Calculated properties

r2SCAN gives RbNbMoO$_{6}$ (Ima2, no. 46) an ε$_{inf}$ of 4.75, a minimum optical vibrational frequency of -231 cm⁻¹, a highest optical phonon frequency for q → 0 including the nonanalytic term of 928 cm⁻¹, a maximum principal refractive index n$_{max}$ of 2.30 and a largest principal component of the Born dynamical charge on molybdenum of 12.39 e.
r2SCAN gives Ac$_{2}$O$_{2}$(C$_{4}$O$_{4}$) (C2/m, no. 12) an ε$_{inf}$ of 3.58.
r2SCAN predicts that LiBe$_{3}$AlS$_{5}$ (P1, no. 1) has an ε$_{inf}$ of 4.64, a lowest zone-centre optical mode frequency of 180 cm⁻¹, a highest optical phonon frequency for q → 0 including the nonanalytic term of 633 cm⁻¹ and an average frequency of the IR-active modes of 458 cm⁻¹.
r2SCAN predicts that Cs$_{2}$TlBiCl$_{6}$ (Fm$\bar{3}$m, no. 225) has an ε$_{inf}$ of 3.64.
r2SCAN predicts that LiBr$_{3}$·2H$_{2}$O (P2/m, no. 10) has an ε$_{inf}$ of 3.49.
r2SCAN gives Hg$_{2}$PdF$_{4}$ (Immm, no. 71) an ε$_{inf}$ of 4.01.
r2SCAN predicts that NbP$_{3}$O$_{10}$ (P2$_{1}$/c, no. 14) has an ε$_{inf}$ of 2.56, a lowest zone-centre optical mode frequency of 40 cm⁻¹ and a highest optical phonon frequency for q → 0 including the nonanalytic term of 1364 cm⁻¹.
r2SCAN gives Rb$_{2}$MoSe$_{4}$ (Pnma, no. 62) an ε$_{inf}$ of 5.25.